HSE06 run on LaScNi2 (No. 38) finished: formation energy from the elements = -0.35 eV atom⁻¹
r2SCAN run on CrCuSi2Te6 (No. 146) finished: magnetic moment = 0.20 Bohr magnetons per atom
PBEsol run on IrPdCuGa (F-43m) finished: compression modulus = 220 GPa
PBEsol run on K2AgAuTe2 (No. 187) finished: elastic constant C33 = 25.49 GPa, elastic constant C44 = 10.97 GPa, Hill-averaged Poisson ratio = 0.277, longitudinal wave speed c_L in a polycrystal = 2.964 km s⁻¹, v_t (polycrystal) = 1.647 km s⁻¹, Debye temperature from elastic constants = 174.3 K
r2SCAN run on CaGeAs2O8 (No. 12) finished: formation energy from the elements = -1.85 eV atom⁻¹
LDA run on Zr2InAl (No. 119) finished: DOS within ~0.2 eV of E_F = 0.597 states/eV per atom, average v_F = 3.148 10⁵ m/s
HISS run on V2CuC (No. 166) finished: theoretical E_gap = 0.00 eV
r2SCAN+rVV10 run on TiIr (No. 62) finished: DOS within ~0.2 eV of E_F = 0.797 states/eV per atom
SevenNet-0 (machine-learned potential) run on Ag2ZnBr4 (No. 82) finished: elastic constant C44 = 3.83 GPa, Hill-averaged Poisson ratio = 0.387, longitudinal wave speed c_L in a polycrystal = 1.859 km s⁻¹, v_t (polycrystal) = 0.799 km s⁻¹, Debye temperature from elastic constants = 85.10 K
r2SCAN run on BaSrAu4Ag2Zn4 (C2/m), at 6 GPa finished: longest Au–X distance (X = first-shell neighbor) = 3.264 angstrom, change in cell volume = -7.495 %
HSE06 run on K3Cu3P2 (No. 166), pressure: 4 GPa (remark: without LO-TO splitting) finished: highest phonon wavenumber at q = 0 (without LO–TO splitting) = 394 cm-1
r2SCAN run on MgTi2O4 (Cmcm) finished: V/N = 9.7 Å³ per atom
AM05 run on TiRuWN3 (No. 174) (remark: doubtful: it includes the strain energy of another functional's geometry) finished: formation energy from the elements = -0.58 eV atom⁻¹
rMS-RPBEl run on Zr4AgZn (P4/mmm) (remark: doubtful: it includes the strain energy of another functional's geometry) finished: formation energy from the elements = -0.18 eV atom⁻¹
LDA run on ZnCdSb4 (Pc) finished: formation energy from the elements = 0.03 eV atom⁻¹
HISS run on HfTiSi (No. 129) finished: compression modulus = 153 GPa
HSE06 run on W5Ru3 (P4/mmm) finished: DOS within ~0.2 eV of E_F = 0.797 states/eV per atom
HSE12s run on ZrVBi (I4/mmm) finished: magnetic moment = 0.23 Bohr magnetons per atom
PBEsol run on Ti2V2W3 (No. 166) finished: V/N = 14.9 Å³ per atom
SOGGA run on CoPdSi (No. 216) finished: formation energy from the elements = -0.45 eV atom⁻¹
PBEsol run on Ti6CN5 (No. 187) (remark: without LO-TO splitting) finished: highest phonon wavenumber at q = 0 (without LO–TO splitting) = 647 cm-1
r2SCAN run on KAlSe2O8 (C2/m) (remark: doubtful) finished: directional harmonic mean hole mass ⟨1/m_h*⟩⁻¹ = 2.401 m_0
PBEsol run on Mo2Ti3Mn (No. 166), lattice parameters set to Ta2Ti3Mn values finished: lowest zone-center optical phonon frequency (negative if imaginary) = 20.16 cm-1
evGW0@r2SCAN run on LiCaAs (No. 129) finished: theoretical smallest direct gap = 2.092 eV
r2SCAN run on In3P2As (No. 31) finished: directional harmonic mean hole mass ⟨1/m_h*⟩⁻¹ = 0.128 m_0
PET-OMAD-S (machine-learned potential) run on Cs2MgCdAs2 (No. 115) finished: V/N = 30.1 Å³ per atom
PET-OMat-S (machine-learned potential) run on Ir4Fe (No. 166) finished: formation energy from the elements = -0.01 eV atom⁻¹
PBEsol run on KNa2LaI6 (No. 146) finished: elastic constant C33 = 16.66 GPa, elastic constant C44 = 4.76 GPa, Hill-averaged Poisson ratio = 0.361, longitudinal wave speed c_L in a polycrystal = 2.106 km s⁻¹, v_t (polycrystal) = 0.982 km s⁻¹, Debye temperature from elastic constants = 94.66 K
r2SCAN run on Ga3AlN2SbP (No. 8) finished: ρ = 5.154 g/cm³, average nearest-neighbor distance = 2.095 angstrom, a-axis length = 7.484 angstrom, length of lattice vector b = 6.678 angstrom, lattice parameter c = 5.375 angstrom, angle β between the conventional lattice vectors a and c = 90.22 deg
rVV10 run on Ca3Tl3SeS2Cl3 (No. 8) (remark: doubtful) finished: m_e* = 1.22 m_0
MS1 run on barium tetrafluorostannate (No. 123) finished: theoretical E_gap = 3.08 eV
r2SCAN run on ZnGa2GeN4 (No. 25) finished: V/N = 11.5 Å³ per atom